Computed values

carbon on the oxygen site near the interface of a-SiO₂ on a-InGaZnO₄ (within non-crystalline InGaZnO₄, 4.0 Å from interface no. 1) was studied in HISS (remark: one site in one model; the glass itself may hold the carrier; includes a wider rearrangement of the stack; an unsure charge correction; the same calculation in HSE06 missed its lab check), where its (+6/+4) charge transition level above the VBM of amorphous InGaZnO₄ equals 3.18 eV.
Within TASK, nitrogen on the oxygen site near the interface of a-Al₂O₃ on a-InGaZnO₄ (z = 6.6 Å into a-InGaZnO₄ (z = 0 at interface 2), bonding neighbors: 2 Ga, 1 In, 1 Zn) (remark: one site in one model; includes a wider rearrangement of the stack; not converged with the cell's size; an unsure charge correction; the same calculation in HSE06 missed its lab check) is found to have a (+5/-1) charge transition level above the VBM of amorphous InGaZnO₄ of 1.06 eV.